* freestanding (0001)-oriented film of wurtzite ZnO (P63mc, 6 cation layers thick), 2×2 lateral supercell (A = 36 Å²), Cl⁻ anions added on the positive polar face and H⁺ cations on the negative one, 4 per face: r²SCAN+rVV10 (remark: not checked against measurements) polar displacement ratio u_mid/u_bulk (mid-film component along u_bulk) 103 %, magnitude of the in-plane relative cation–anion displacement in the middle of the slab 0.000 angstrom, polar displacement of cations relative to anions at the film center, toward the positive surface 0.641 angstrom
* gaseous In(SiH3)3, name: tris(silyl)indium: binary-encounter-Bethe (BEB) theory on G0W0 levels//ωB97X-D3(BJ) (remark: not checked against measurements) total ionization cross section at an incident electron energy of 70 eV 19.0 Å², total ionization cross section at an incident electron energy of 100 eV 17.6 Å², total ionization cross section at an incident electron energy of 200 eV 13.2 Å², total ionization cross section at an incident electron energy of 500 eV 7.50 Å², total ionization cross section at an incident electron energy of 1000 eV 4.51 Å²
* CHF3 adsorbed on hydroxylated monoclinic HfO2(001), with 7.6 bridging OH per nm², coverage 0.95 per nm², intact: rev-vdW-DF2//r²SCAN+rVV10 (remark: not checked against measurements) adsorption energy E_ads (negative = exothermic) -0.34 eV
* HBr adsorbed on β-Si3N4(10-10) with 4.5 NH2 and 4.5 NH per nm², coverage 0.76 per nm², intact: rev-vdW-DF2//r²SCAN+rVV10 (remark: not checked against measurements; at best metastable, as a reacted form is lower in r2SCAN+rVV10) adsorption energy E_ads (negative = exothermic) -0.27 eV